Calculated properties

a parallel bilayer of GaSe sliding from AbbA BccB to AbbA CaaC stacking, under a vertical pressure of 8 GPa, sites lettered from the bottom, anions in capitals; optB86b-vdW (remark: not checked against measurements; sensitive to the choice of valence shells); sliding barrier ΔE: 84.74 meV per unit cell; sliding energy barrier per unit area: 6.873 meV/Å²; peak interlayer shear stress τ_max: 1577 MPa
antiparallel MgBr2/SnSe2 heterobilayer (MgBr2 on top) sliding from AbC AcB to AbC BaC stacking, stacking notation starts at the bottom, capitals mark anions, common in-plane lattice imposed on the layers; r²SCAN+rVV10 (remark: not checked against measurements); interlayer sliding barrier, starting from the AbC AcB stacking: 12.46 meV per unit cell; sliding barrier per area out of AbC AcB stacking: 0.988 meV/Å²; interlayer sliding barrier, starting from the AbC BaC stacking: 11.65 meV per unit cell; peak shear stress τ_max, sliding from the AbC AcB stacking: 221 MPa
parallel-oriented MoS2 bilayer during a lateral shift of its top layer from AbA BcB to AbA CaC stacking, 1 GPa pressure applied perpendicular to the layers, first letter is the lowest site, anion sites in capitals; rev-vdW-DF2 (remark: not checked against measurements; this method probably binds layers somewhat too strongly); sliding barrier ΔE: 22.40 meV per unit cell; sliding energy barrier per unit area: 2.585 meV/Å²
AbBcA BaCcB to AbBcA CbAaC sliding transition in a bilayer of α-In2Se3-type Al2Se3 with the fourfold sides outward, stacking notation starts at the bottom, capitals mark anions; optB86b-vdW (remark: not checked against measurements; sensitive to the choice of valence shells; a change to the β form may be easier than sliding); sliding barrier ΔE: 15.29 meV per unit cell; sliding energy barrier per unit area: 1.248 meV/Å²